Computed values

Task: estimate the r2SCAN result for a Zn atom (bonded to 4 O at 1.88 to 2.03 Å) in amorphous InGaZnO4 of low density (5.53 g/cm³) (defect-free, quenched sample 2) (remark: such values missed their lab check; a learned potential made the glass).
Answer: quadrupole coupling C_Q of ⁶⁷Zn -25.4 MHz and field-gradient asymmetry η 0.33